Relaxed structures from a DFT study of these cases:
- a 2-atom Sb cluster on α-cristobalite SiO2(101) with 2.4 OSiMe3 and 2.4 OH per nm²
- a single Sb adatom on α-cristobalite SiO2(101) with 2.4 OSiMe3 and 2.4 OH per nm²
- a 3-atom Sb cluster on α-cristobalite SiO2(101) with 2.4 OSiMe3 and 2.4 OH per nm²
- a 4-atom Sb cluster on α-cristobalite SiO2(101) with 2.4 OSiMe3 and 2.4 OH per nm²
- a 5-atom Sb cluster on α-cristobalite SiO2(101) with 2.4 OSiMe3 and 2.4 OH per nm²
- a 6-atom Sb cluster on α-cristobalite SiO2(101) with 2.4 OSiMe3 and 2.4 OH per nm²

They can include metastable forms and reference structures, such as a clean host or a free molecule. Learned potentials proposed many of the starting structures, and made any amorphous part.

A slab (C12H48O64Sb4Si36), relaxed in PBEsol with the first 40 atoms held:
164
Lattice="12.8567 0 0 -2.0524 12.6918 0 0 0 30.6" pbc="T T F"
H 7.08 2.814 2
H 3.353 5.987 2
H -0.375 9.16 2
H 8.755 12.333 2
H 1.73 0.184 2.474
H 10.859 3.357 2.474
H 7.132 6.53 2.474
H 3.405 9.703 2.474
O 5.86 1.102 3.332
O 2.133 4.275 3.332
O 11.262 7.448 3.332
O 7.535 10.621 3.332
Si 6.589 2.542 3.355
Si 2.862 5.715 3.355
Si -0.866 8.888 3.355
Si 8.264 12.061 3.355
Si 2.254 0.294 3.843
O 9.266 0.518 3.774
Si 11.383 3.467 3.843
O 5.539 3.691 3.774
Si 7.656 6.64 3.843
O 1.812 6.864 3.774
Si 3.929 9.813 3.843
O 10.942 10.037 3.774
O 0 2.816 3.898
O 9.129 5.989 3.898
O 5.402 9.162 3.898
O 1.675 12.335 3.898
Si 5.232 0.017 4.345
O 2.383 1.84 4.29
Si 1.505 3.19 4.345
O 11.512 5.013 4.29
Si 10.634 6.363 4.345
O 7.785 8.186 4.29
Si 6.907 9.536 4.345
O 4.058 11.358 4.29
O 7.806 2.577 4.414
O 4.078 5.75 4.414
O 0.351 8.923 4.414
O 9.48 12.096 4.414
Si 9.106 1.721 4.847
O 10.417 2.672 4.883
Si 5.379 4.89 4.859
O 6.688 5.846 4.882
Si 1.65 8.068 4.851
O 2.963 9.016 4.883
Si 10.78 11.234 4.866
O -0.768 12.192 4.881
O 5.289 0.63 5.849
O 10.683 6.992 5.844
O 1.522 3.795 5.864
O 6.934 10.151 5.857
O 8.876 1.125 6.332
O 1.415 7.489 6.343
O 5.18 4.297 6.356
O 10.588 10.642 6.366
Si 4.883 0.17 7.35
O 0.547 1.858 7.344
O 9.671 5.032 7.252
Si 10.293 6.527 7.348
O 5.925 8.197 7.282
O 2.175 11.381 7.266
Si 1.163 3.355 7.388
Si 6.544 9.693 7.366
O 11.126 0.58 7.631
O 3.654 6.932 7.626
O 7.402 3.781 7.726
Si 9.621 1.152 7.769
Si 5.88 4.322 7.822
Si 2.154 7.517 7.784
O -0.08 10.101 7.782
Si -1.599 10.659 7.85
O 3.767 1.182 7.946
O 9.166 7.518 7.962
O 5.428 10.682 8.013
O 0.056 4.344 8.052
O 6.171 0.227 8.331
Si 12.564 0.873 8.329
O 2.478 3.431 8.334
Si 8.895 4.058 8.298
O 11.591 6.591 8.313
Si 5.105 7.222 8.29
O 7.832 9.75 8.343
Si 1.414 10.415 8.334
O 9.698 2.652 8.389
O 5.912 5.824 8.446
O 2.232 9.013 8.418
O -1.548 12.162 8.468
O 8.789 0.205 8.775
O 5.056 3.355 8.824
O 1.337 6.568 8.8
O 10.402 9.707 8.842
Si 3.681 2.496 8.895
Si -0.039 5.719 8.919
Si 9.039 8.83 8.916
Si 5.362 12.045 8.903
O 12.42 1.474 9.836
O 8.914 4.654 9.81
O 4.986 7.842 9.791
O 1.436 11.042 9.837
H 12.05 2.369 9.916
H 4.597 8.73 9.866
H 8.454 5.495 9.975
H 1.098 11.947 9.953
O 3.419 1.999 10.407
O 8.753 8.354 10.423
O -0.264 5.398 10.486
O 5.176 11.7 10.469
H 0.137 8.531 10.645
H 7.843 2.159 10.817
H 11.257 8.219 10.898
H 6.122 1.788 11.085
H 3.886 4.954 11.302
H 10.011 0.195 11.352
C -0.604 8.13 11.356
C 7.13 1.692 11.517
H 6.972 5.985 11.534
H 6.397 9.887 11.503
H 0.935 3.609 11.551
H 2.305 6.806 11.736
H 5.266 3.972 11.849
Si -0.148 6.393 11.84
Si 5.539 12.606 11.842
Si 3.203 2.636 11.943
H 0.863 1.903 12.048
C 4.206 4.204 12.041
Si 8.131 8.135 11.953
H 5.677 8.355 12.032
H 8.639 5.652 12.098
C 1.38 2.86 12.224
C 7.775 6.323 12.209
H -0.581 8.79 12.241
C 6.523 9.038 12.19
C 7.368 12.527 12.209
H 7.164 2.279 12.45
C 1.594 6.447 12.496
H 7.707 11.512 12.462
H 10.543 5.6 12.783
H 1.942 5.473 12.867
H 3.386 0.404 13.028
H 4.136 4.668 13.037
H 9.659 9.804 12.98
H 3.471 11.812 12.961
H 9.65 0.489 13.068
H 4.927 1.297 13.138
C 11.59 5.629 13.116
C 3.834 1.399 13.179
H 7.389 6.192 13.235
H 10.294 8.158 13.212
C 9.374 8.76 13.192
H 6.473 9.421 13.221
C 4.541 11.847 13.22
H 1.186 3.169 13.266
H 11.908 4.592 13.316
H 1.62 7.159 13.339
H 4.874 10.817 13.416
H 11.633 6.186 14.065
H 3.563 1.728 14.197
H 8.928 8.735 14.201
H 4.646 12.424 14.152
Sb 0.998 10.183 14.63
Sb -1.306 11.776 14.939
Sb -0.963 9.486 16.541
Sb 0.672 11.747 16.952

A slab (C12H48O64Sb4Si36), relaxed in rev-vdW-DF2 with the first 40 atoms held:
164
Lattice="12.8567 0 0 -2.0524 12.6918 0 0 0 30.6" pbc="T T F"
H 7.08 2.814 2
H 3.353 5.987 2
H -0.375 9.16 2
H 8.755 12.333 2
H 1.73 0.184 2.474
H 10.859 3.357 2.474
H 7.132 6.53 2.474
H 3.405 9.703 2.474
O 5.86 1.102 3.332
O 2.133 4.275 3.332
O 11.262 7.448 3.332
O 7.535 10.621 3.332
Si 6.589 2.542 3.355
Si 2.862 5.715 3.355
Si -0.866 8.888 3.355
Si 8.264 12.061 3.355
Si 2.254 0.294 3.843
O 9.266 0.518 3.774
Si 11.383 3.467 3.843
O 5.539 3.691 3.774
Si 7.656 6.64 3.843
O 1.812 6.864 3.774
Si 3.929 9.813 3.843
O 10.942 10.037 3.774
O 0 2.816 3.898
O 9.129 5.989 3.898
O 5.402 9.162 3.898
O 1.675 12.335 3.898
Si 5.232 0.017 4.345
O 2.383 1.84 4.29
Si 1.505 3.19 4.345
O 11.512 5.013 4.29
Si 10.634 6.363 4.345
O 7.785 8.186 4.29
Si 6.907 9.536 4.345
O 4.058 11.358 4.29
O 7.806 2.577 4.414
O 4.078 5.75 4.414
O 0.351 8.923 4.414
O 9.48 12.096 4.414
Si 9.105 1.72 4.85
O 10.419 2.672 4.892
Si 5.378 4.888 4.864
O 6.689 5.847 4.892
Si 1.648 8.064 4.859
O 2.964 9.015 4.893
Si 10.779 11.23 4.876
O -0.766 12.191 4.892
O 10.684 7.015 5.838
O 5.277 0.631 5.852
O 1.535 3.805 5.861
O 6.914 10.165 5.857
O 8.87 1.108 6.329
O 1.406 7.469 6.349
O 5.18 4.276 6.356
O 10.587 10.623 6.375
O 9.627 5.056 7.208
O 0.53 1.863 7.329
Si 10.253 6.555 7.334
O 5.859 8.226 7.28
O 2.132 11.395 7.296
Si 4.841 0.191 7.353
Si 1.138 3.369 7.379
Si 6.488 9.724 7.365
O 11.125 0.541 7.634
O 7.401 3.735 7.749
O 3.631 6.871 7.66
Si 9.626 1.145 7.761
Si 5.885 4.308 7.822
Si 2.137 7.491 7.798
O -0.099 10.049 7.83
O 3.715 1.219 7.911
O 9.116 7.555 7.925
Si -1.613 10.64 7.87
O 0.004 4.367 7.988
O 5.372 10.726 8.002
O 6.121 0.274 8.349
Si 12.568 0.862 8.322
O 9.744 2.662 8.348
Si 8.908 4.055 8.274
O 11.532 6.607 8.332
Si 5.093 7.204 8.291
O 2.427 3.462 8.366
O 5.952 5.829 8.414
O 2.252 9 8.41
O 7.768 9.783 8.358
Si 1.405 10.392 8.36
O -1.523 12.158 8.461
O 8.762 0.232 8.773
O 5.028 3.372 8.827
O 1.284 6.575 8.822
Si 3.646 2.515 8.893
Si -0.093 5.711 8.906
Si 8.974 8.846 8.916
O 10.345 9.725 8.867
Si 5.321 12.088 8.906
O 12.42 1.47 9.831
O 8.965 4.672 9.784
O 4.987 7.804 9.807
H 12.015 2.349 9.925
H 4.52 8.65 9.915
O 1.438 10.993 9.88
H 8.455 5.481 9.96
H 1.059 11.875 10.037
O 3.408 2.003 10.409
O 8.658 8.33 10.409
O -0.319 5.322 10.46
O 5.154 11.778 10.485
H 7.994 2.259 10.698
H -0.075 8.441 10.679
H 11.051 8.057 10.828
H 6.264 1.94 10.968
H 3.589 5.098 10.995
H 10.095 0.238 11.205
H 6.72 6.001 11.247
C -0.842 8.013 11.346
H 6.24 9.851 11.331
C 7.268 1.833 11.407
H 0.83 3.501 11.525
H 5.091 4.295 11.512
Si 7.677 0.046 11.796
C 4.031 4.447 11.766
Si -0.354 6.283 11.848
Si 3.19 2.779 11.889
H 2.082 6.795 11.94
Si 7.932 8.079 11.897
C 7.427 6.283 12.044
H 0.934 1.82 12.084
H 8.263 5.571 12.06
C 6.406 9.131 12.142
C 7.473 12.595 12.086
C 1.354 2.829 12.218
H 5.511 8.495 12.214
H -0.903 8.67 12.227
H 7.311 2.451 12.319
H 7.79 11.571 12.329
H 10.315 5.315 12.543
C 1.331 6.408 12.647
H 3.991 4.989 12.723
H 9.812 0.551 12.931
C 11.311 5.413 12.997
H 6.884 6.164 12.997
H 3.576 12.099 13.024
H 1.692 5.456 13.053
H 9.523 9.567 13.09
H 6.501 9.694 13.082
H 3.692 0.711 13.169
C 4.006 1.764 13.224
H 5.101 1.803 13.173
H 1.143 3.153 13.249
H 11.681 4.397 13.206
C 9.158 8.537 13.231
H 10.028 7.872 13.269
C 4.649 12.106 13.259
H 1.258 7.125 13.483
H 4.938 11.082 13.529
H 11.209 5.938 13.96
Sb 1.031 10.386 13.966
H 6.847 0.056 14.142
H 3.699 2.144 14.212
H 8.655 8.496 14.211
Sb -1.347 11.925 14.254
Sb -0.933 9.635 15.893
Sb 0.644 11.97 16.297

A slab (C12H48O64Sb5Si36, net moment 1 μB), relaxed in r2SCAN+rVV10 with the first 40 atoms held:
165
Lattice="12.8567 0 0 -2.0524 12.6918 0 0 0 30.6" pbc="T T F"
H 7.08 2.814 2
H 3.353 5.987 2
H -0.375 9.16 2
H 8.755 12.333 2
H 1.73 0.184 2.474
H 10.859 3.357 2.474
H 7.132 6.53 2.474
H 3.405 9.703 2.474
O 5.86 1.102 3.332
O 2.133 4.275 3.332
O 11.262 7.448 3.332
O 7.535 10.621 3.332
Si 6.589 2.542 3.355
Si 2.862 5.715 3.355
Si -0.866 8.888 3.355
Si 8.264 12.061 3.355
Si 2.254 0.294 3.843
O 9.266 0.518 3.774
Si 11.383 3.467 3.843
O 5.539 3.691 3.774
Si 7.656 6.64 3.843
O 1.812 6.864 3.774
Si 3.929 9.813 3.843
O 10.942 10.037 3.774
O 0 2.816 3.898
O 9.129 5.989 3.898
O 5.402 9.162 3.898
O 1.675 12.335 3.898
Si 5.232 0.017 4.345
O 2.383 1.84 4.29
Si 1.505 3.19 4.345
O 11.512 5.013 4.29
Si 10.634 6.363 4.345
O 7.785 8.186 4.29
Si 6.907 9.536 4.345
O 4.058 11.358 4.29
O 7.806 2.577 4.414
O 4.078 5.75 4.414
O 0.351 8.923 4.414
O 9.48 12.096 4.414
Si 9.104 1.723 4.832
Si 5.377 4.892 4.846
Si 1.647 8.067 4.843
O 10.411 2.671 4.867
O 6.681 5.847 4.867
O 2.956 9.015 4.867
Si 10.778 11.234 4.857
O -0.774 12.19 4.866
O 5.273 0.628 5.839
O 1.535 3.799 5.849
O 10.684 7.009 5.827
O 6.917 10.161 5.844
O 8.884 1.122 6.306
O 5.192 4.292 6.332
O 1.425 7.483 6.328
O 10.592 10.637 6.348
O 9.654 5.053 7.193
Si 4.865 0.183 7.335
O 0.554 1.866 7.319
Si 10.276 6.542 7.317
O 5.881 8.228 7.259
Si 6.515 9.713 7.344
O 2.156 11.397 7.281
Si 1.163 3.362 7.361
O 11.135 0.588 7.603
O 3.638 6.923 7.649
Si 9.634 1.158 7.73
O 7.408 3.784 7.717
Si 5.891 4.325 7.789
Si 2.141 7.511 7.774
O -0.094 10.094 7.78
Si -1.61 10.652 7.832
O 3.758 1.202 7.914
O 9.156 7.535 7.922
O 0.05 4.357 7.984
O 5.418 10.711 7.994
Si 8.912 4.064 8.24
O 6.162 0.251 8.291
Si 12.575 0.872 8.287
O 9.715 2.665 8.318
O 2.464 3.441 8.314
O 11.565 6.585 8.284
Si 5.103 7.221 8.26
O 7.805 9.755 8.306
Si 1.4 10.405 8.32
O 5.925 5.835 8.38
O 2.219 9.011 8.383
O -1.549 12.16 8.422
O 8.786 0.223 8.72
O 5.049 3.369 8.773
O 1.3 6.575 8.774
O 10.368 9.716 8.811
Si 3.678 2.515 8.854
Si -0.063 5.711 8.868
Si 9.008 8.84 8.875
Si 5.355 12.083 8.858
O 8.971 4.683 9.737
O 12.435 1.473 9.788
O 5.03 7.825 9.765
O 1.416 11.012 9.826
H 12.066 2.355 9.893
H 8.44 5.462 9.929
H 4.602 8.678 9.889
H 1.048 11.889 9.973
O 3.437 2.036 10.369
O -0.296 5.338 10.412
O 8.691 8.359 10.368
O 5.176 11.794 10.428
H 7.92 2.237 10.549
H -0.084 8.424 10.66
H 11.049 8.069 10.822
H 6.214 1.932 10.885
H 3.523 5.122 10.869
H 6.666 6.063 10.998
H 10.06 0.339 11.189
H 6.3 9.878 11.217
C 7.223 1.841 11.291
C -0.844 7.998 11.323
H 0.856 3.51 11.434
H 5.046 4.381 11.373
C 3.995 4.511 11.644
Si 7.653 0.078 11.722
Si 3.208 2.833 11.818
Si -0.37 6.264 11.801
Si 7.909 8.06 11.8
H 8.102 5.554 11.929
C 7.309 6.298 11.85
H 0.974 1.85 12.013
H 2.042 6.794 11.967
C 7.435 12.678 12.05
C 1.378 2.859 12.136
C 6.462 9.202 12.056
H 7.296 2.489 12.169
H -0.883 8.634 12.213
H 5.543 8.632 12.204
H 7.779 11.671 12.29
H 10.292 5.302 12.415
H 3.959 5.076 12.577
C 1.286 6.381 12.637
H 6.683 6.189 12.741
H 9.737 0.632 12.897
C 11.271 5.375 12.892
H 6.626 9.812 12.946
H 3.542 12.159 12.892
H 5.141 1.874 13.045
H 1.647 5.428 13.019
H 11.628 4.356 13.065
H 9.477 9.39 13.133
H 3.707 0.85 13.21
C 4.059 1.884 13.166
H 1.154 3.193 13.152
H 9.97 7.692 13.159
C 9.112 8.361 13.181
C 4.601 12.139 13.155
H 4.863 11.108 13.396
H 1.188 7.067 13.484
Sb -1.429 11.702 13.49
H 11.152 5.854 13.866
Sb 1.137 10.476 13.873
H 6.784 0.054 14.054
H 3.832 2.34 14.134
H 8.606 8.234 14.143
Sb -1.038 9.595 15.409
Sb 1.1 0.872 15.578
Sb 0.774 11.528 16.518

A slab (C12H48O64Sb5Si36, net moment 1 μB), relaxed in r2SCAN+rVV10 with the first 40 atoms held:
165
Lattice="12.8567 0 0 -2.0524 12.6918 0 0 0 30.6" pbc="T T F"
H 7.08 2.814 2
H 3.353 5.987 2
H -0.375 9.16 2
H 8.755 12.333 2
H 1.73 0.184 2.474
H 10.859 3.357 2.474
H 7.132 6.53 2.474
H 3.405 9.703 2.474
O 5.86 1.102 3.332
O 2.133 4.275 3.332
O 11.262 7.448 3.332
O 7.535 10.621 3.332
Si 6.589 2.542 3.355
Si 2.862 5.715 3.355
Si -0.866 8.888 3.355
Si 8.264 12.061 3.355
Si 2.254 0.294 3.843
O 9.266 0.518 3.774
Si 11.383 3.467 3.843
O 5.539 3.691 3.774
Si 7.656 6.64 3.843
O 1.812 6.864 3.774
Si 3.929 9.813 3.843
O 10.942 10.037 3.774
O 0 2.816 3.898
O 9.129 5.989 3.898
O 5.402 9.162 3.898
O 1.675 12.335 3.898
Si 5.232 0.017 4.345
O 2.383 1.84 4.29
Si 1.505 3.19 4.345
O 11.512 5.013 4.29
Si 10.634 6.363 4.345
O 7.785 8.186 4.29
Si 6.907 9.536 4.345
O 4.058 11.358 4.29
O 7.806 2.577 4.414
O 4.078 5.75 4.414
O 0.351 8.923 4.414
O 9.48 12.096 4.414
Si 9.104 1.723 4.829
Si 5.376 4.89 4.85
Si 1.648 8.067 4.835
O 10.409 2.673 4.867
O 6.68 5.846 4.866
O 2.954 9.018 4.867
Si 10.778 11.234 4.856
O -0.773 12.19 4.865
O 5.29 0.622 5.842
O 1.541 3.818 5.839
O 10.676 6.99 5.835
O 6.909 10.164 5.846
O 8.88 1.111 6.298
O 5.194 4.28 6.334
O 1.421 7.456 6.305
O 10.594 10.642 6.348
Si 4.819 0.232 7.334
O 0.472 1.911 7.26
Si 1.107 3.394 7.336
O 9.554 5.12 7.253
Si 10.226 6.59 7.334
O 5.837 8.278 7.283
O 2.112 11.447 7.299
Si 6.491 9.752 7.354
O 11.097 0.577 7.652
Si 9.609 1.181 7.729
O 3.628 6.905 7.657
Si 2.135 7.505 7.747
O 3.74 1.311 7.839
O 7.351 3.733 7.796
Si 5.854 4.342 7.811
O -0.116 10.089 7.802
Si -1.614 10.696 7.834
O -0.016 4.406 7.913
O 9.146 7.652 7.879
O 5.39 10.769 7.984
Si 12.559 0.907 8.271
O 9.703 2.698 8.279
O 2.368 3.466 8.339
Si 8.858 4.082 8.271
O 5.933 5.865 8.345
O 11.503 6.61 8.32
Si 5.09 7.234 8.268
O 2.235 9.024 8.298
O 7.763 9.813 8.339
Si 1.384 10.405 8.304
O 6.075 0.268 8.356
O -1.535 12.216 8.377
O 8.719 0.292 8.729
O 1.256 6.604 8.746
O 4.959 3.458 8.819
Si -0.103 5.731 8.84
O 10.341 9.812 8.836
Si 3.608 2.565 8.856
Si 8.997 8.913 8.881
Si 5.308 12.125 8.867
O 8.924 4.782 9.73
O 12.461 1.538 9.764
O 5.003 7.811 9.784
O 1.281 10.989 9.809
H 12.144 2.442 9.854
H 4.654 8.698 9.907
H 2.034 11.396 10.242
O 3.364 2.041 10.337
O -0.281 5.325 10.39
O 8.719 8.431 10.376
H 8.476 4.365 10.469
H 0.156 8.412 10.482
O 5.154 11.841 10.454
H 8.645 2.149 10.64
H 6.88 2.106 10.82
H 8.106 11.915 10.785
H 11.368 8.092 11.027
C 7.83 1.85 11.301
H 2.458 6.871 11.342
C -0.437 8.024 11.313
H 6.326 9.808 11.468
H 7.233 5.971 11.647
Si 7.976 0.017 11.67
Si 0.078 6.279 11.716
C 7.731 12.245 11.757
H 1.102 3.249 11.936
H 2.309 5.212 11.913
Si 8.194 8.219 11.922
Si 3.16 1.877 11.963
H 8.962 5.872 12.048
C 1.915 6.224 12.035
H 0.698 12.133 11.964
H 2.438 12.482 12
H 10.384 0.418 12.053
H 0.722 1.535 12.057
H 5.738 8.281 12.118
H 7.909 2.425 12.228
H -0.275 8.705 12.155
C 6.532 9.024 12.198
C 8.03 6.397 12.263
C 3.513 0.1 12.385
C 1.407 2.311 12.405
H 4.26 4.044 12.496
H 7.915 11.45 12.481
H 5.401 2.708 12.618
H 9.83 9.925 12.692
C 4.371 3.007 12.821
H 10.916 5.671 13.026
H 2.148 6.547 13.053
C 9.472 8.963 13.068
C -0.862 5.559 13.15
H 10.337 8.305 13.176
H 6.484 9.47 13.194
H -0.646 4.492 13.254
H 7.773 6.23 13.313
H 4.824 11.248 13.338
C 5.064 12.31 13.272
H 6.19 0.18 13.399
H 1.291 2.419 13.487
H 1.48 12.634 13.467
H 4.224 2.981 13.905
H -0.582 6.047 14.087
H 9.046 9.121 14.062
H 5.721 12.558 14.112
Sb -0.171 9.421 15.16
Sb 2.504 9.701 15.251
Sb -1.489 11.811 15.533
Sb 2.406 0.752 16.539
Sb 2.726 12.035 16.571

A slab (C12H48O64Sb5Si36, net moment 1 μB), relaxed in r2SCAN+rVV10 with the first 40 atoms held:
165
Lattice="12.8567 0 0 -2.0524 12.6918 0 0 0 30.6" pbc="T T F"
H 7.08 2.814 2
H 3.353 5.987 2
H -0.375 9.16 2
H 8.755 12.333 2
H 1.73 0.184 2.474
H 10.859 3.357 2.474
H 7.132 6.53 2.474
H 3.405 9.703 2.474
O 5.86 1.102 3.332
O 2.133 4.275 3.332
O 11.262 7.448 3.332
O 7.535 10.621 3.332
Si 6.589 2.542 3.355
Si 2.862 5.715 3.355
Si -0.866 8.888 3.355
Si 8.264 12.061 3.355
Si 2.254 0.294 3.843
O 9.266 0.518 3.774
Si 11.383 3.467 3.843
O 5.539 3.691 3.774
Si 7.656 6.64 3.843
O 1.812 6.864 3.774
Si 3.929 9.813 3.843
O 10.942 10.037 3.774
O 0 2.816 3.898
O 9.129 5.989 3.898
O 5.402 9.162 3.898
O 1.675 12.335 3.898
Si 5.232 0.017 4.345
O 2.383 1.84 4.29
Si 1.505 3.19 4.345
O 11.512 5.013 4.29
Si 10.634 6.363 4.345
O 7.785 8.186 4.29
Si 6.907 9.536 4.345
O 4.058 11.358 4.29
O 7.806 2.577 4.414
O 4.078 5.75 4.414
O 0.351 8.923 4.414
O 9.48 12.096 4.414
Si 9.104 1.722 4.835
Si 5.377 4.893 4.845
Si 1.648 8.068 4.841
O 10.41 2.672 4.867
O 6.682 5.846 4.866
O 2.957 9.016 4.867
Si 10.778 11.234 4.856
O -0.774 12.191 4.866
O 5.267 0.634 5.837
O 1.532 3.8 5.849
O 10.67 7.008 5.827
O 6.931 10.16 5.842
O 8.886 1.118 6.31
O 5.188 4.294 6.331
O 1.431 7.478 6.325
O 10.597 10.638 6.348
O 9.647 5.062 7.22
Si 4.854 0.188 7.332
O 0.528 1.879 7.318
Si 10.269 6.552 7.323
O 5.889 8.226 7.253
Si 6.518 9.713 7.338
O 2.144 11.404 7.268
Si 1.152 3.368 7.361
O 11.122 0.58 7.628
O 3.648 6.923 7.65
Si 9.622 1.154 7.742
O 7.403 3.777 7.71
Si 5.889 4.326 7.786
Si 2.151 7.513 7.768
O -0.094 10.097 7.793
Si -1.607 10.662 7.832
O 3.75 1.21 7.917
O 9.156 7.549 7.935
O 0.043 4.37 7.981
O 5.411 10.716 7.96
O 6.151 0.252 8.288
Si 12.568 0.878 8.293
O 9.708 2.664 8.322
O 2.451 3.441 8.317
Si 8.901 4.06 8.251
O 11.569 6.604 8.273
Si 5.114 7.223 8.259
O 7.796 9.761 8.316
Si 1.406 10.408 8.316
O 5.934 5.836 8.379
O 2.23 9.016 8.366
O -1.543 12.173 8.414
O 8.765 0.226 8.735
O 5.04 3.378 8.77
O 1.306 6.582 8.769
O 10.363 9.736 8.813
Si 5.339 12.072 8.847
Si 3.671 2.523 8.856
Si -0.063 5.727 8.859
Si 9.008 8.857 8.885
O 12.439 1.48 9.797
O 8.937 4.658 9.757
O 5.045 7.828 9.763
O 1.447 11.009 9.822
H 12.074 2.364 9.902
H 4.643 8.694 9.887
H 8.418 5.444 9.951
H 1.011 11.85 10.001
O 3.439 2.058 10.376
O -0.302 5.371 10.407
O 8.703 8.387 10.384
O 5.14 11.728 10.403
H -0.107 8.476 10.525
H 7.75 2.152 10.595
H 11.053 8.082 10.819
H 6.038 1.832 10.888
H 3.801 5.117 10.938
H 6.77 6.063 11.151
C 7.037 1.748 11.319
C -0.806 8.051 11.251
H 6.335 9.894 11.302
H 9.892 0.312 11.351
H 0.97 3.733 11.385
H 5.231 4.246 11.498
C 4.183 4.457 11.722
H 2.155 6.858 11.651
Si 5.423 12.679 11.748
Si 3.245 2.851 11.831
Si -0.262 6.351 11.761
Si 7.983 8.105 11.851
H 0.942 2.071 11.965
H 8.282 5.606 11.983
C 7.46 6.322 11.96
C 1.42 3.044 12.1
H -0.805 8.715 12.12
C 6.477 9.169 12.102
H 7.084 2.392 12.202
H 5.578 8.553 12.156
C 7.235 12.656 12.194
Sb -1.256 11.749 12.263
C 1.464 6.532 12.432
H 7.605 11.675 12.494
H 10.459 5.438 12.609
H 4.146 5.01 12.663
H 3.307 11.93 12.751
H 1.858 5.622 12.88
H 6.898 6.193 12.889
H 9.457 0.654 13.027
C 11.477 5.524 12.995
H 6.564 9.719 13.041
H 5.028 1.716 13.145
H 1.197 3.394 13.111
H 9.528 9.546 13.126
C 4.347 11.959 13.083
H 3.517 0.799 13.184
C 3.944 1.805 13.195
H 11.837 4.513 13.201
H 1.453 7.308 13.204
H 10.09 7.875 13.182
C 9.202 8.504 13.197
H 4.65 10.935 13.308
H 11.44 6.065 13.944
H 4.389 12.537 14.009
H 3.688 2.256 14.158
H 8.714 8.376 14.168
Sb 12.46 0.459 14.426
Sb 0.109 10.425 14.379
Sb 1.917 0.037 16.065
Sb 10.681 10.812 16.07
